DFT results

palmierite-type potassium strontium sulfate was studied in DFT-r2SCAN, where its volume equals 14 Å³/atom. Within Ziman's formula (on r²SCAN's electron-phonon coupling, with PBEsol's spin-orbit correction), tetragonal Ta$_2$Se (space group P4/nmm, no. 129) is found to have a rise of the phonon-limited resistivity with temperature at 300 K in r2SCAN, with any correction for spin-orbit coupling of 0.351 % per K.